Computed values

Q: What does r2SCAN+rVV10 with HSE06 band edges give for a native Hg interstitial (Hg<sub>i</sub>) in ordered Hg<sub>0.5</sub>Zn<sub>0.5</sub>Te [P-4m2] (remark: further charges may be stable)?
A: The emission FWHM at room temperature for hole capture in charge state 0 is 0.26 eV.

Task: estimate the r2SCAN with HSE06 band edges result for Sb on the W site (Sb<sub>W</sub>) in W<sub>2</sub>O<sub>3</sub>(PO<sub>4</sub>)<sub>2</sub> [Pnma] (on the 4c site with fractional coordinates (0.2, 0.25, 0.6)).
Answer: emission FWHM at room temperature for hole capture in charge state -1 0.76 eV

Task: estimate the r2SCAN with HSE06 band edges result for N on the Se site (N<sub>Se</sub>) in Mg<sub>6</sub>SeS<sub>5</sub> [C2/m] (remark: further charges may be stable).
Answer: FWHM at room temperature of the luminescence from electron capture by a centre of charge 0 0.61 eV

Task: estimate the HSE06 result for As on the O site (As<sub>O</sub>) in polar orthorhombic HfO<sub>2</sub> [Pca2<sub>1</sub>] (4a site at (0.13, 0.43, 0.36)) (remark: further charges may be stable).
Answer: emission FWHM at room temperature for hole capture in charge state -1 0.61 eV

Q: What does r2SCAN with HSE06 band edges give for interstitial W in C [Fd-3m]?
A: The emission FWHM at room temperature for hole capture in charge state -1 is 0.30 eV.

Q: What does r2SCAN with HSE06 band edges give for a H interstitial (H<sub>i</sub>) in GeS<sub>2</sub> [I-42d]?
A: The emission FWHM at room temperature for hole capture in charge state -1 is 0.46 eV.

Task: estimate the HSE06 result for Te on Hg's site in HgCd7Te8 [F-43m] (remark: further charges may be stable).
Answer: FWHM at room temperature of the luminescence from electron capture by a centre of charge +1 0.34 eV

Task: estimate the r2SCAN with HSE06 band edges result for a vacant O site (Va<sub>O</sub>) in grossular garnet Ca<sub>3</sub>Al<sub>2</sub>Si<sub>3</sub>O<sub>12</sub>.
Answer: emission FWHM at room temperature for hole capture in charge state 0 0.80 eV